Simulation summary

## LuCo3B2 (P6/mmm)
r²SCAN results
Im ε_inter at ħω = 3 eV: 13
Im ε_inter at ħω = 5 eV: 7.7